crystal; symmetry; system; method; remark; result
CsNC; Amm2; -; HSE06; -; computed smallest direct gap 6.773 eV
Ga3P2As (100) surface; #119; d_slab = 7.7 Å; LDA; -; CBM depth below vacuum 4.4 eV
MgSi; P-1; (010) surface, 5.8 Å film; r²SCAN; -; work function Φ 3.2 eV
Pt4SSe7; #6; 2D sheet, thickness 1 layer; PBEsol; doubtful: it includes the strain energy of another functional's geometry; enthalpy of formation -0.4 eV/atom
MnCo3; #47; -; PET-OMat-S (machine-learned potential); without LO-TO splitting; highest-frequency Γ mode without LO–TO splitting 244 cm^-1
Ta2O5; #65; As dopant on an O site (site 3 of 3), 1 out of 20; r²SCAN; -; "length of lattice vector a 3.782 angstrom; lattice parameter b 14.06 angstrom; length of lattice vector c 3.821 angstrom; doped-site bond distance d_avg, averaged over the 2 nearest neighbours 2.449 angstrom; relative variation of the volume per atom 5.276 %"
Fe4SeTe3; #38; 2D sheet, 2 layers thick; PBE+D3(BJ); -; "mean nearest-neighbour distance 2.473 angstrom; vertical distance between the top and bottom atoms 9.978 angstrom; average interlayer distance d 6.250 angstrom"
Y2Sc2InN5; #160; C dopant on a N site (site 3 of 5), 1 out of 15; r²SCAN; -; "length of lattice vector a 3.342 angstrom; length of lattice vector c 40.41 angstrom; doped-site bond distance d_avg, averaged over the 6 nearest neighbours 2.385 angstrom; relative variation of the volume per atom 0.833 %"
InSbTe3; #160; 2D sheet, 2 layers thick; PBE+D4; doubtful; work function Φ 4.5 eV
SrPd2Ge2; I4/mmm; (100) surface, 6.5 Å film; optB88-vdW; -; mean density of states in a window of roughly ±0.2 eV centred on E_F 0.534 states/eV per atom
W3GeSi5; #8; neutral Si vacancy (site 2 of 5), supercell size: 27 atoms; PBE; -; mean density of states in a window of roughly ±0.4 eV centred on E_F 0.335 states/eV per atom
Pb3C2Ge (11-20) surface; #156; d_slab = 8.0 Å; PBE+D3; doubtful: it includes the strain energy of another functional's geometry; E_surf 0.7 J m-2